Calculated properties

At the DFT (PBEsol) level, SrCa2N2 (P-3m1) shows a compression modulus of 69 GPa. At the DFT (PBEsol) level, Ca<sub>2</sub>PdZnP<sub>2</sub> (P-6m2) shows a compression modulus of 68 GPa. According to SevenNet-l3i5 (machine-learned potential), InGdPtGe<sub>2</sub> (I-4m2) has a compression modulus of 88 GPa. At the MACE-MPA-0 (machine-learned potential) level, AlGa3SiO8 (Cm) shows a compression modulus of 167 GPa. At the PET-OMat-S (machine-learned potential) level, V<sub>6</sub>AlZn (Amm2) shows a compression modulus of 154 GPa. At the SevenNet-l3i5 (machine-learned potential) level, RbCdInBr<sub>6</sub> (P312) shows a compression modulus of 12 GPa. According to PBEsol+D3, Ba<sub>3</sub>SrBi<sub>2</sub>O (Immm) has a compression modulus of 40 GPa. According to r2SCAN meta-GGA, In<sub>2</sub>HgTe<sub>2</sub> (P2<sub>1</sub>/m) has a compression modulus of 33 GPa. At the HSE06 hybrid DFT level, CaAlNi<sub>4</sub> (F-43m) shows a compression modulus of 128 GPa. At the DFT (PBEsol) level, Rb<sub>2</sub>Cd<sub>2</sub>SSe<sub>2</sub> (C2/m) shows a compression modulus of 23 GPa. According to DFT (PBEsol), Y4N2Br3Cl3 (Cm) has a compression modulus of 21 GPa. At the r2SCAN meta-GGA level, ordered BeS<sub>0.5</sub>Se<sub>0.5</sub> (I-42d) shows a compression modulus of 89 GPa.